Task: estimate the r2SCAN result for VS (P63/mmc).
Answer: maximum local magnetic moment 2.22 Bohr magnetons, volume magnetization μ0M 0.00 T and energy of the lowest non-ferromagnetic order relative to the ferromagnetic state -354 meV per magnetic atom

Task: estimate the r2SCAN result for SrLaZnRuO6 (P21).
Answer: rigidity modulus 62 GPa and modulus of elasticity 165 GPa

Q: What does DD-RSH-CAM with spin-orbit coupling give for trigonal SrZn2P2 (P-3m1)?
A: The calculated lowest direct band-to-band transition energy minus band gap in DD-RSH-CAM is 0.32 eV.

Task: estimate the r2SCAN result for a (103)-oriented surface of tetragonal Fe2Ir (I4/mmm).
Answer: specific surface energy 2.49 J m-2